First-principles data

According to MACE-MPA-0 (machine-learned potential), W2SiGe3 (space group C2) has a cell volume per atom of 14.7 Å³ per atom.
According to DFT-PBEsol, HfCoP (space group P-62m) has a D(E) averaged from about 0.2 eV below to about 0.2 eV above E<sub>F</sub> of 0.585 states/eV per atom, a G<sub>VRH</sub> of 105.0 GPa, a VRH Young's modulus of 271.5 GPa, an elastic constant C<sub>11</sub> of 335.8 GPa, an elastic constant C<sub>12</sub> of 153.1 GPa and an elastic constant C<sub>13</sub> of 156.7 GPa.